First-principles data

At the PBEsol+SOC level, Rh₆Sn₅B₂ (P-62m) shows a resistivity ρ at 300 K of 21.0 uOhm cm.
At the r2SCAN level, TaV4W (F-43m) shows a resistivity ρ at 300 K of 12.0 uOhm cm.
At the r2SCAN level, LaOsGe₃ (I4mm) shows a resistivity ρ at 300 K of 33.0 uOhm cm.
According to r2SCAN, Au₄Al (P2₁3) has a resistivity ρ at 300 K of 49.0 uOhm cm. Experiment gives Au4Al (cubic, P4132) a resistivity of 37.5 μΩ cm.
At the r2SCAN level, TiB (Pnma) shows a resistivity ρ at 300 K of 16.0 uOhm cm. When it is measured, the resistivity is 40 μΩ cm (rhombic).
At the r2SCAN level, Li4Pr3Ge4 (Immm) shows a resistivity ρ at 300 K of 42.0 uOhm cm.
At the PBEsol level, Mn3SnGe2 (P6/mmm) shows a resistivity ρ at 300 K of 61.0 uOhm cm.
According to PBEsol, CoPt₅ (P4/mmm) has a resistivity ρ at 300 K of 12.0 uOhm cm.
According to r2SCAN, LaBiS (P4/nmm) has a resistivity ρ at 300 K of 15.0 uOhm cm.
At the r2SCAN level, Pd2B (Pnnm) shows a resistivity ρ at 300 K of 11.0 uOhm cm.
According to PBEsol+SOC, CaSb2 (P21/m) has a resistivity ρ at 300 K of 36.0 uOhm cm.
According to PBEsol, MgCo (Fd-3m) has a resistivity ρ at 300 K of 25.0 uOhm cm.
At the PBEsol+SOC level, Sr₇Bi₃O₂ (I4/mmm) shows a resistivity ρ at 300 K of 88.0 uOhm cm.
According to PBEsol+SOC, CsCl-type CaHg (Pm-3m) has a resistivity ρ at 300 K of 18.0 uOhm cm.
According to r2SCAN, Y₂NiCu (Amm2) has a resistivity ρ at 300 K of 24.0 uOhm cm.
At the PBEsol+SOC level, Au2InGa2 (P63/mmc) shows a resistivity ρ at 300 K of 14.0 uOhm cm.
According to r2SCAN, Sc4GeTe3 (Cmmm) has a resistivity ρ at 300 K of 35.0 uOhm cm.
According to PBEsol+SOC, Sr₂Ca₆Ir (Fm-3m) has a resistivity ρ at 300 K of 28.0 uOhm cm.
At the PBEsol+SOC level, Hf₂ZrC₂ (R-3m) shows a resistivity ρ at 300 K of 21.0 uOhm cm.
At the r2SCAN level, Mg₄AuIn₂ (I4/mmm) shows a resistivity ρ at 300 K of 7.8 uOhm cm.
At the PBEsol+SOC level, Sc₂HfAl₉ (P4/mmm) shows a resistivity ρ at 300 K of 9.6 uOhm cm.
At the r2SCAN level, Ni₂Ga₃ (P-3m1) shows a resistivity ρ at 300 K of 7.0 uOhm cm.
At the PBEsol+SOC level, rock-salt CdTe (Fm-3m) shows a resistivity ρ at 300 K of 95.0 uOhm cm.
At the r2SCAN level, LaAuSb2 (P4/nmm) shows a resistivity ρ at 300 K of 36.0 uOhm cm.